Simulation summary

a-GaZnO (Ga:Zn = 1:2), O atom (neighbours Zn at 1.89 Å (which has 4 O), Zn at 1.92 Å (4 O), Zn at 2.00 Å (4 O), Zn at 2.13 Å (3 O); 3.31 Å from the defect) at an O vacancy (charge 0; the missing O was bonded to 1 Ga and 2 Zn; nearest metals Zn at 1.6 Å, Zn at 1.6 Å, Ga at 1.6 Å, Zn at 3.3 Å and Zn at 3.4 Å) by LAK with a full core hole on r2SCAN geometries (remark: such values missed their lab check; a learned potential made the glass) → change in oxygen K-edge X-ray absorption onset energy from that of the same atom without the defect 0.32 eV, O K-edge absorption centroid shift relative to the same atom without the defect 0.11 eV
amorphous HfO2 on an amorphous In2O3 substrate, O atom (bonded to 2 In at 2.06 to 2.32 Å and 1 Hf at 2.21 Å; 2.3 Å from the defect's centre; 1.2 Å into the amorphous In2O3 from the interface) at an O vacancy with 2 N in place of 2 O beside it (charge +2; 0.6 Å into the amorphous In2O3 from the interface) in a stack by HSE06 ΔSCF (remark: atoms' shifts narrowly missed their lab check; one small model of the interface; includes a wider rearrangement of the stack) → O 1s core-level shift with respect to the mean binding energy in the interior of a-In2O3 without the defect 0.37 eV
slab model of the orthorhombic Pca21 HfO2 (100) surface (free-standing, 6 cation layers), polar axis along c, 1 × 2 lateral supercell, bare slab, 1 Zr_Hf substitutionals per 51 Å² cell, dopants in the second cation layer by LDA on r2SCAN+rVV10 geometries (remark: the same calculation in r2SCAN+rVV10 missed its lab check) → segregation energy from the film's middle (negative if favorable) -0.022 eV per Zr
cubic diamond (carbon), As–H defect pair (As_C–H_i), N↑ − N↓ equivalent to 1 μB at q = +1 and 0 μB at q = 0, higher-lying local minimum at q = 0 by r2SCAN meta-GGA (remark: the pair isn't bound at some charges) → ΔQ in the one-dimensional configuration coordinate diagram (+1/0) 0.46 amu^½ Å, largest atom displacement on changing charge state, +1/0 0.14 angstrom